Calculations on a Zn atom (neighbours O at 1.94, 1.99 and 2.00 Å; H at 1.74 Å; nearest metal In at 2.85 Å; 1.74 Å from the defect) at an O vacancy holding one H (charge 0; as H on metal; the missing O was bonded to 2 In and 1 Zn; nearest metals In at 1.9 Å, Zn at 2.0 Å, In at 2.5 Å, Ga at 3.3 Å and In at 3.5 Å) in amorphous InGaZnO_x (In/Ga/Zn molar ratio 3/1/1) with HSE06 on r²SCAN geometries (remark: not checked against measurements; a learned potential made the glass; it may ionize in a larger cell; the isotropic part lacks core polarization; this form is never the stable one in HSE06) yield a ⁶⁷Zn isotropic hyperfine parameter A$_{iso}$ of -3.2 MHz, a ⁶⁷Zn hyperfine coupling A$_{xx}$ (smallest-magnitude principal value) of 1.6 MHz, a ⁶⁷Zn hyperfine tensor eigenvalue of second-largest magnitude of -4.0 MHz and a ⁶⁷Zn hyperfine tensor eigenvalue of greatest magnitude of -7.3 MHz.
With LAK on r²SCAN geometries, we obtain for a Zn atom (neighbours O at 1.90, 1.95, 2.02 and 2.41 Å; nearest metal Zn at 2.74 Å; 3.15 Å from the defect) at an O vacancy with one H 2.2 Å away (charge 0; as H on metal; the missing O was bonded to 4 Zn; the metals nearest to the vacant site are Zn at 1.5 Å, Zn at 2.3 Å, Zn at 2.9 Å, Zn at 3.1 Å and Zn at 3.2 Å) in amorphous InGaZnO_x (In/Ga/Zn molar ratio 1/1/4) (remark: not checked against measurements; a learned potential made the glass; it may ionize in a larger cell; the isotropic part lacks core polarization; this form is never the stable one in HSE06) a ⁶⁷Zn isotropic hyperfine parameter A$_{iso}$ of 25.2 MHz, a ⁶⁷Zn hyperfine coupling A$_{xx}$ (smallest-magnitude principal value) of 20.7 MHz, a ⁶⁷Zn hyperfine tensor eigenvalue of second-largest magnitude of 25.4 MHz and a ⁶⁷Zn hyperfine tensor eigenvalue of greatest magnitude of 29.4 MHz.